Calculated properties

r2SCAN gives BaLuO6Br (space group P312) (at 9 GPa) a volume of 14.2 Å³ per atom.
PBEsol0 gives Ag2HgSnS2Se2 (space group Fmm2) (+2.4% biaxial strain in the (001) plane, other dimensions held) a theoretical smallest direct gap of 1.055 eV.
PBEsol predicts that Zr2Zn2GaSn (space group P-6m2) has a density of states within about 0.2 eV of the Fermi level of 0.300 states/eV per atom, a shear modulus (Hill average) of 66.28 GPa, a Young's modulus (Hill average) of 167.0 GPa, an elastic constant C11 of 207.8 GPa, an elastic constant C12 of 80.49 GPa and an elastic constant C13 of 81.42 GPa.
PBEsol gives CsNa2CuO2 (space group I4/mmm) a shear modulus (Hill average) of 9.05 GPa, a Young's modulus (Hill average) of 25.26 GPa, an elastic constant C11 of 64.63 GPa, an elastic constant C12 of 24.91 GPa and an elastic constant C13 of 32.61 GPa.